DFT results

Within r²SCAN, FeGaO3 (R32) (remark: not the ground state) is found to have a largest local spin magnetic moment μ_spin of 3.901 μ_B. In the lab, FeGaO3 (Pc2_1n, Pna21) shows an ordered moment of 3.9 μB (for Fe, Fe1 site).

Within PBEsol, Co₃Zn₂O₈ (P6₃mc) (+1% equibiaxial strain in (0001)) is found to have a largest local spin magnetic moment μ_spin of 0.611 μ_B, an elastic strain energy of 1.743 meV/atom and a mean in-plane stress (negative in compression) of 3.390 GPa.

RuTaO₄ (Cmmm) was studied in PBEsol (remark: doubtful), where its largest local spin magnetic moment μ_spin equals 0.201 μ_B.

MoO2 (Fm-3m) was studied in PBE, where its largest local spin magnetic moment μ_spin equals 2.257 μ_B.

Within LDA, NiAs-type manganese selenide is found to have a largest local spin magnetic moment μ_spin of 3.901 μ_B.

Within PBEsol, Hf₂TiVO₈ (Cm) (-1% equibiaxial strain in (100)) is found to have a largest local spin magnetic moment μ_spin of 0.716 μ_B, an elastic strain energy of 2.107 meV/atom and a mean in-plane stress (negative in compression) of -2.642 GPa.

LuLa₆Ni₃ (P6₃mc) was studied in PBE, where its largest local spin magnetic moment μ_spin equals 0.000 μ_B.

Within PBE+U, Na₃LiFeO₃ (Cc) is found to have a largest local spin magnetic moment μ_spin of 3.670 μ_B.

VPO₄F (C2/c) was studied in PBE+U, where its largest local spin magnetic moment μ_spin equals 1.040 μ_B.

Within WC, Fe₂Co₄ZnSi (R3̄m) is found to have a largest local spin magnetic moment μ_spin of 2.731 μ_B.

Within PBE, KCrAs₂S₇ (C2) (+0.8% equibiaxial strain in (001)) is found to have a largest local spin magnetic moment μ_spin of 2.829 μ_B.

lanthanum manganite (R3̄c) was studied in HSE06, where its largest local spin magnetic moment μ_spin equals 3.535 μ_B. When LaMnO3 (Pnma) is measured, the ordered moment is 3.7 μB (for Mn).